HSEsol run on (112̄0)-oriented In₂GaPSb₂ surface [P3m1], 4.4 Å thick film finished: calculated bandgap energy = 1.84 eV
GGA-PBEsol run on (1 1 0)-oriented La₄YCu₅ surface [P4/mmm], 7.5 Å thick film (remark: doubtful: the cells may differ in a second way, such as a distortion that only some of them made, so their differences needn't come from the stated change) finished: work function φ = 2.99 eV
TPSSh run on In₂AlN₃ [R3], neutral aluminum vacancy (VAl) (site 2 of 2), cell size N_atoms = 24 (remark: doubtful: the run may have ended in a false, metastable or unconverged electronic or spin state) finished: calculated largest spacing between adjacent energy levels near the Fermi level = 1.181 eV, calculated highest occupied to lowest unoccupied eigenvalue gap = 0.000 eV, net magnetic moment of the simulation cell (spin only) = 0.500 μB, highest spin moment of any atom = 0.107 μB
r2SCAN meta-GGA run on ordered Sn₀.₀₆₂₅Si₀.₉₃₇₅ [Pmm2] finished: calculated largest spacing between adjacent energy levels near the Fermi level = 0.467 eV, calculated highest occupied to lowest unoccupied eigenvalue gap = 0.467 eV
vdW-DF-cx run on (0 1 0)-oriented Li₂ZrO₃ surface [Cmmm], 14.2 Å thick film (remark: doubtful: it includes the strain energy of another functional's geometry) finished: surface energy γ = 0.79 J/m^2
evGW@r2SCAN run on Cs₂AsBr₅ [I4mm] finished: calculated largest spacing between adjacent energy levels near the Fermi level = 4.997 eV, calculated highest occupied to lowest unoccupied eigenvalue gap = 4.997 eV
r2SCAN+D3(BJ)-ATM run on (1 0 0)-oriented UMoC₂ surface [Pnma], 11.2 Å thick film finished: DOS within ~0.2 eV of E_F = 1.101 states/eV per atom
HSE06 hybrid DFT run on Ta₆Nb₂CN₃ [P2/m], neutral tantalum vacancy (VTa) (site 2 of 3), cell size N_atoms = 24 finished: DOS within ~0.4 eV of E_F = 0.329 states/eV per atom
PBEsol+D3 run on (112̄0)-oriented NaInSe₂ surface [R3̄m], 9.9 Å thick film finished: ionization potential (IP) = 4.95 eV
HSE12 run on Zr₃NbTa₂Au₄ [Amm2] finished: cell volume per atom = 18.9 A^3/atom
HISS run on (0 1 0)-oriented ScRh₆Ga₅ surface [Cmmm], 19.2 Å thick film (remark: doubtful: it includes the strain energy of another functional's geometry) finished: surface energy γ = 1.66 J/m^2
r2SCAN meta-GGA run on KRb₅Br₆ [Cm] finished: θ_D^el = 139.1 K